Calculated properties

MeSH adsorbed on bare Ru(0001), coverage 0.99 per nm², reacted: split into CH3S (on Ru) and H (on Ru), 1 S-H bond opened by vdW-DF2 (remark: the same calculation in r2SCAN+rVV10 missed its lab check; other products may be lower) => reactive adsorption energy from the gas (negative if exothermic) -1.92 eV
HfO2 (Pca21), Be on Hf's site by DD-RSH-CAM => transition level above valence band (0/-2) 2.28 eV, transition level below conduction band (0/-2) 4.82 eV
borophosphosilicate glass with a 3:2:14 molar ratio of boron to phosphorus to silicon (model composition Si28B6P4O75), reaction Si-O + H2O → Si-OH + H-O of one molecule with one Si-O bond, at one 1.61 Å bond picked as typical, with the attacked Si bonded to 4 O, and the leaving O to 2 Si at an angle of 144° to the bond, before the molecule comes by r2SCAN+rVV10 (remark: the glass is a bond-switching model) => Bader charge of the attacked Si 3.27 e, Bader charge of the leaving O -1.63 e
a-InGaZnO4, In atom (neighbours O at 2.08, 2.28, 2.31, 2.38 and 2.47 Å; nearest metal Zn at 2.92 Å; 2.24 Å from the defect) with the most spin in its sphere at an O vacancy holding two H (charge +1; as one H on metal and a hydroxyl; the missing O was bonded to 1 In and 2 Ga; nearest metals Ga at 2.0 Å, Ga at 2.2 Å, In at 2.3 Å, Zn at 2.9 Å and Zn at 3.0 Å) by r²SCAN (remark: a learned potential made the glass; it may ionize in a larger cell; this form is never the stable one in HSE06) => net s spin on the atom (in its PAW sphere) 0.181 electrons, net p spin on the atom (in its PAW sphere) 0.058 electrons, net d spin on the atom (in its PAW sphere) -0.001 electrons
Al(MeCp)I2 adsorbed on Al/Sc-terminated Al3Sc(111) by detailed balance with unit sticking on r2SCAN+rVV10//rev-vdW-DF2 (remark: the same calculation in rev-vdW-DF2 missed its lab check on binding energies) => log10 of the desorption rate constant in s⁻¹ (200 °C) -7.5, log10 of the desorption rate constant in s⁻¹ (300 °C) -3.2, log10 of the desorption rate constant in s⁻¹ (400 °C) -0.2
oxygen vacancy in amorphous In–Ga–Zn–O (In:Ga:Zn = 3:1:2), 168-atom sample no. 5 by HISS + transition-state theory with r2SCAN prefactors (remark: a learned potential made the glass; not checked against measurements; the highest saddle's energy is only estimated) => log10 of the defect's diffusivity in cm²/s (charge +2, at 100 °C) -18.1, log10 of the defect's diffusivity in cm²/s (charge +2, at 200 °C) -14.5, log10 of the defect's diffusivity in cm²/s (charge +2, at 300 °C) -12.1, log10 of the defect's diffusivity in cm²/s (charge +2, at 400 °C) -10.5
W(110) (bare) against a-Si3N4 terminated by NH2 at 4.3 per nm² and NH at 4.3 per nm², initial uptake of bis(cyclopentadienyl)dimethylhafnium after the inhibitor 3-hexyne (100 Pa; a layer with a one-molecule gap in each cell wherever it stays), precursor at 10 Pa by transition-state theory on r2SCAN+rVV10 (no better than guessing on published processes) (remark: this method missed its lab check on sticking probabilities; first steps on ideal surfaces, not a film's selectivity; one patch of a glass that a learned potential made; the limits are for a further step that takes 1 s or no time; the slab has a lower form; this approach missed its lab check on selectivity; uptake on W(110) is rough) => lower limit of log10 of the uptake rate on W(110) over that on Si3N4 (350 °C) -14.9, upper limit of log10 of the uptake rate on W(110) over that on Si3N4 (350 °C) -13.9
ZnO(0001) (wurtzite, hydroxylated, 5.6 bridging OH/nm²), surface Zn atom (bonded to 3 O, and to O of the adsorbate; 1.4 Å below the adsorbate-free surface's top heavy atom) beside the adsorbed product of the step O-H* + MoO2Cl2 → O-MoO2Cl* + HCl, coverage 0.92 per nm² by r2SCAN ΔSCF on r2SCAN+rVV10 geometries (remark: its lab check passed, but had no case like this; the slab has an unscreened polarization field; the slab's own field lowers the top's lines by roughly 0.2 eV against the substrate's; the product may have lower forms) => core-level Zn 2p3/2 binding-energy shift (relative to the substrate's own line) 0.28 eV, initial-state part of the Zn 2p3/2 shift (relative to the substrate's own line) 0.26 eV
loss of F⁻ from gaseous CF2BrCF2Br⁻ to give CF2BrCFBr, parent molecule: 1,2-dibromotetrafluoroethane by ωB97M-V//ωB97X-D3(BJ) (remark: not checked against measurements) => dissociation energy at 0 K 2.81 eV
the aqueous cleavage of the Si-N bond of Si(NHSiH3)(NH2)2-NHSiH3 (a cluster model of silicon nitride) by H3PO4, 3 further explicit waters, etchant at 1 mol/L, associative path by ωB97M-V/C-PCM//B3LYP-D4 (remark: this method missed its lab check) => Gibbs energy of the product complex relative to the separated reactants (25 °C) -42.5 kJ/mol
the gas-phase ion-pair formation e⁻ + C4F10 → n-C4F9⁺ + F⁻ + e⁻, parent molecule: decafluorobutane by r2SCAN-D4//ωB97X-D3(BJ) (remark: not checked against measurements) => thermochemical threshold energy at 0 K 10.80 eV
monoclinic HfO2, space group P21/c, with Gd on 3.12% and Nb on 3.12% of cation sites, stress-free, one quasi-random Hf30GdNbO64 cell by r2SCAN+rVV10 => mean Born effective charge of Gd 3.99 e, mean Born effective charge of Hf 5.16 e, mean Born effective charge of Nb 6.13 e, mean Born effective charge of O -2.57 e
AlN(10-10) with NH2 on every surface Al and H on every surface N, one per atom, reaction N-H* + AlMe2(OiPr) → N-AlMe(OiPr)* + CH4 (first ligand exchange), 0.93 nm² cell by RPBE//r2SCAN+rVV10 (remark: not checked against measurements) => adsorption energy before reaction (negative if bound) -0.16 eV, reaction energy (from the separated reactants to the separated products, at the best site found) -1.36 eV
the reactant complex of the gas-phase protolysis WOCl4 + CH3OH → WO(CH3O)Cl3 + HCl, singlet by PW6B95-D3(BJ)//ωB97X-D3(BJ) (remark: not checked against measurements) => enthalpy at 298 K relative to the separated reactants -69.4 kJ/mol
gas-phase dissociation AlMe3(NHMe2)⁺ → AlMe3 + HNMe2⁺ by ωB97M-V//ωB97X-D3(BJ) (remark: not checked against measurements) => dissociation energy at 0 K 1.49 eV
wurtzite gallium nitride, interstitial Ga (Ga(i)), charge +2, spin 1/2, about C3v symmetry, nucleus: Ga with 3 N at 1.94 to 1.95 Å and 6 Ga at 2.43 to 2.51 Å, part of the defect and with the most spin by DD-PBE0 on HSE06 geometries => quadrupole coupling eQVzz/h of ⁶⁹Ga -3.36 MHz, net spin on the atom (in its Voronoi cell) 0.331 electrons
α-cristobalite SiO2(101) slab with single (Q3) silanols at a coverage of 4.9 nm⁻², N atom (in a molecule with no bond to the surface; bonded to 2 C and Si) of intact adsorbed SiMe2(NMe2)2, coverage 0.61 per nm² by PBEsol ΔSCF on r2SCAN+rVV10 geometries (remark: not checked against measurements) => core-level N 1s binding-energy shift (relative to N bonded to 2 C and Si in gaseous SiMe2(NMe2)2) 0.23 eV
N2 interstitial in amorphous Ga-Zn oxide with a cation ratio of Ga:Zn = 1:1, at a site beside a void where it rests at charge 0 as an N2 molecule, with N bonded to no metal, and N bonded to Zn at 2.29 Å, Fermi level at the conduction band minimum, against N2 gas by HSE06 (relaxed in HSE06) (remark: a learned potential made the glass; not checked against measurements; without dispersion; one site in one model) => formation energy (charge 0) 1.75 eV
a-Si:H (10% H, H12Si108 cell), reaction Si-H + HF → Si-F + H2 of one molecule with one Si-H bond, at one 1.5 Å bond picked for a low product, with the attacked Si bonded to 1 H and 3 Si, and the leaving H to 1 Si by PBE0-D3(BJ) on r2SCAN+rVV10 geometries (remark: the same calculation in r2SCAN+rVV10 missed its lab check on reaction energies; a learned potential made the glass; some cells of the glass have a lower form) => reaction energy (from the free gas and the empty glass, with the by-product removed to the gas, negative if favourable) -0.94 eV
gaseous Mg(NCO), name: (isocyanato)magnesium by ωB97M-V//ωB97X-D3(BJ) (remark: not checked against measurements) => adiabatic ionization energy 7.68 eV
W (tungsten) (No. 229), suspended (111)-oriented film, 1.19 nm in thickness,, 13 atomic layers, 300 K, current along [1-21] by PBEsol + non-self-consistent spin-orbit coupling on rescaled r2SCAN geometries (remark: not checked against measurements) => ballistic conductance per width 6.99 G₀/nm, ballistic conductance per cross-sectional area 0.457 ×10¹⁵ S/m², ratio to the bulk's ballistic conductance per area 0.533, ratio to the bulk's conductivity (at the same constant relaxation time) 0.211
β-Ga2O3 (space group C2/m) doped with 1.6×10²¹ cm⁻³ Br (2.78% substitution on the O sublattice), periodic array of neutral dopants, site beside 3 Ga (1 of them tetrahedral), at the undoped r2SCAN lattice, no spin-orbit coupling by r²SCAN (remark: not checked against measurements; forms that distort the whole host were lower) => number of free electrons per dopant 1
4H-silicon carbide (No. 186), Ta interstitial (Ta(i)), in its lowest form at each charge by HSE06 (remark: not checked against measurements) => change in formation energy at a hydrostatic volume change of -1.5% (charge +2, Fermi level at the valence band top) 395 meV, change in formation energy at a hydrostatic volume change of +1.5% (charge +2, Fermi level at the valence band top) -381 meV, change in formation energy at -2% biaxial strain in the (001) plane (charge +2, Fermi level at the valence band top) 964 meV, change in formation energy at +2% biaxial strain in the (001) plane (charge +2, Fermi level at the valence band top) -661 meV, change in formation energy at -1% strain under uniaxial stress along [100] in the most favourable orientation (charge +2, Fermi level at the valence band top) 287 meV, change in formation energy at +1% strain under uniaxial stress along [100] in the most favourable orientation (charge +2, Fermi level at the valence band top) -110 meV
amorphous oxide with a metal composition of In:Ga:Zn = 2:1:2, O atom (bonded to 3 In; 3.40 Å from the defect) at an O vacancy holding one H (charge +1; as H on metal; the missing O was bonded to 3 In and 1 Ga; nearest metals Ga at 1.9 Å, In at 2.2 Å, In at 2.4 Å, In at 2.5 Å and Ga at 3.4 Å) by HSE06 on r2SCAN geometries (remark: such values missed their lab check; a learned potential made the glass) => quadrupole coupling C_Q of ¹⁷O 5.82 MHz
gaseous 1,2,4,5-C6H2F4, name: 1,2,4,5-tetrafluorobenzene by r2SCAN-D4//ωB97X-D3(BJ) (remark: this method's mean absolute error is over its lab check's limit) => vertical ionization energy 9.23 eV
S-site OH substitutional in a freestanding trigonal-prismatic (2H) MoS2 monolayer by rev-vdW-DF2 (remark: such values missed their lab check) => transition level above valence band (+1/0) 1.22 eV, transition level below conduction band (+1/0) 0.50 eV, transition level relative to the vacuum level (+1/0) -4.94 eV, transition level above valence band (0/-1) 1.97 eV, transition level below conduction band (0/-1) -0.24 eV, transition level relative to the vacuum level (0/-1) -4.19 eV
HN(CH3)2 on a C54 TiSi2(131) surface terminated by both Si and Ti atoms (indexed with a < b < c) by rev-vdW-DF2 (remark: this method missed its lab check) => adsorption energy (negative if bound) -1.69 eV, formation energy (against CH4(g), NH3(g) and H2(g)) 0.20 eV
solution-phase equilibrium [Ga(C4H5O6)(H2O)5]²⁺ ⇌ [Ga(C4H4O6)(H2O)4]⁺ + H⁺ + H2O (solvent: water), ligand, in any protonation state: L-tartrate by PBE0-D3(BJ)/SMD//B3LYP-D4 with 12 explicit outer waters (remark: the same calculation in ωB97M-V/SMD missed its lab check; the method's mean absolute error on like measurements is 2.2 log units) => pKa at 25 °C -1.2
freestanding (-111)-oriented monoclinic Hf0.5Zr0.5O2 (P21/c) thin film with a thickness of 5 cation layers, Hf and Zr in alternate planes, with 2 H2O taken up on each face per 44 Å² cell by r2SCAN+rVV10 (remark: the same calculation in HSE06 missed its lab check; sensitive to the arrangement of H; the k-mesh can miss a band edge) => ionisation energy (from the bulk band edge, face with the higher vacuum level) 6.60 eV, ionisation energy (from the bulk band edge, face with the lower vacuum level) 6.55 eV
product complex of the gas-phase reaction Si(CH3)3(OCH3) + Si(OH)2(OSiH3)2 → Si(CH3)3(OSi(OH)(OSiH3)2) + CH3OH, singlet; second reactant: a molecular model of a geminal silanol; surface modeled: silica by ωB97X-D3(BJ) => entropy at 298 K and 1 bar relative to the separated reactants -183.5 J/(mol K), total Hirshfeld charge on the first reactant's atoms 0.13 e
(21-31) twin boundary of WC (WC structure) by PBEsol (remark: not checked against measurements) => work of separation 5.28 J/m²
vacancy left by removing one Ti atom from the Si/Ti-terminated (001) surface of FeB-type TiSi, ideal cut, lowest-energy termination by RPBE (remark: not checked against measurements; uses lower magnetic states in which it wasn't relaxed; this ideal face wouldn't be stable in equilibrium) => effective formation energy (against the bulk, stoichiometric crystal at 300 °C) 0.78 eV